Q: What does r²SCAN give for N substituting for O together with added F near the amorphous SiO₂/amorphous InGaZnO₄ interface (structural model 2) (6.4 Å deep in a-InGaZnO₄, measured from interface 1) (remark: one site in one model; the glass itself may hold the carrier; includes a wider rearrangement of the stack; an unsure charge correction; its depth differs with its charge; the same calculation in HSE06 missed its lab check)?
A: The defect level (+3/-2) above EV of a-InGaZnO₄ is 0.74 eV.

Task: estimate the TASK result for a vacant O site with H and F introduced, near the interface of amorphous Al₂O₃ on amorphous InGaZnO₄ (0.7 Å deep in a-InGaZnO₄, measured from interface 2) (remark: one site in one model; a metastable level in HSE06; the glass itself may hold the carrier; the same calculation in HSE06 missed its lab check).
Answer: defect level (+1/0) above EV of a-InGaZnO₄ 0.25 eV